DFT results

HfZrO4 in Pc, Sr on Hf's site, net spin 2 μB at charge +2 and 1 μB at charge +1 by DD-r2SCAN (remark: the same atoms are lower as another defect; the host itself traps this carrier about as well) => double donor level (+/2+) above Ev 0.96 eV, double donor level (+/2+) below Ec 5.37 eV
Al3N4Y in Cm, monoclinic, Li(Y) center, alloy with ordered site occupancies by DD-RSH-CAM => double donor level (+/2+) above Ev 0.93 eV, double donor level (+/2+) below Ec 3.33 eV
BiSbTe3 in P2/m, B on Te's site, an ordered alloy, on the 2n site with 1 Sb + 2 Bi neighbours at a mean 3.04 Å by DD-RSH-CAM (remark: an unsure finite-size correction; spin-orbit coupling matters here, and is left out; a charge may not be stable; this method missed its lab check) => transition level (3-/-) above Ev 0.40 eV, transition level (3-/-) below Ec 0.08 eV
additional iridium atom in the amorphous Y2O3 matrix, averaged over the lowest-energy site in each cell by r2SCAN (remark: not checked against measurements; a learned potential made the glass) => triple donor level (2+/3+) above Ev 1.09 eV, double donor level (+/2+) above Ev 1.78 eV, transition level (-/+) above Ev 2.86 eV
tetragonal lead titanate in P4mm, tetragonal, Ni(Ti) center by r2SCAN with HSE06 band edges (remark: less sure for a partly filled d or f shell; a charge may not be stable; the host's gap is unsure; this method missed its lab check) => donor level (0/+) above Ev 0.15 eV, donor level (0/+) below Ec 2.90 eV, acceptor level (-/0) above Ev 0.24 eV, acceptor level (-/0) below Ec 2.81 eV
ferroelectric lithium niobate, In(Nb) center by HSE06 (remark: the host's gap is unsure) => transition level (2-/0) above Ev 1.50 eV, transition level (2-/0) below Ec 3.63 eV
silicon-I, Zn(Si)-C(i) pair, total spin moment of 1 μB in the -1 charge state and 0 μB in the -2 charge state, with a metastable structure in the -1 charge state by r2SCAN (remark: the same atoms are lower as another defect; this method missed its lab check) => double acceptor level (2-/-) above Ev 0.77 eV, double acceptor level (2-/-) below Ec 0.00 eV
w-aluminum nitride, P(Al) center, total spin moment of 1 μB in the +1 charge state and 0 μB in the 0 charge state, with a metastable structure in the +1 charge state by HISS (remark: one charge is never the lowest (negative U); this method missed its lab check) => donor level (0/+) above Ev 3.64 eV, donor level (0/+) below Ec 2.98 eV
YAG garnet, Be(Al) center, Wyckoff 24d, CN = 4 (O), d_avg = 1.77 Å by HSE06 (remark: the host's gap may be too narrow; not checked against measurements) => triple donor level (2+/3+) above Ev 0.60 eV, triple donor level (2+/3+) below Ec 5.68 eV, transition level (-/2+) above Ev 1.10 eV, transition level (-/2+) below Ec 5.18 eV
substitutional Fe on the Te site in freestanding 2H-MoTe2 monolayer by r2SCAN+rVV10 + spin-orbit coupling (remark: such values missed their lab check) => donor level (0/+) above Ev 0.16 eV, donor level (0/+) below Ec 0.87 eV, position of the +1/0 defect transition level relative to E_vac -4.78 eV, acceptor level (-/0) above Ev 0.82 eV, acceptor level (-/0) below Ec 0.21 eV, position of the 0/-1 defect transition level relative to E_vac -4.12 eV
additional molybdenum atom in the amorphous Na2Si2O5 matrix, averaged over the lowest-energy site in each cell by DD-PBE0 on r2SCAN geometries (remark: not checked against measurements; a learned potential made the glass; this method may prefer other sites) => donor level (0/+) above Ev 5.74 eV
ordered ZnSe0.25S0.75 in P-43m, cubic, N(Se) center, alloy with ordered site occupancies by HSE06 (remark: not converged with the cell's size; a lower state may be missing; a charge may not be stable; the host's gap may be too narrow; not checked against measurements) => donor level (0/+) above Ev 0.05 eV, donor level (0/+) below Ec 2.99 eV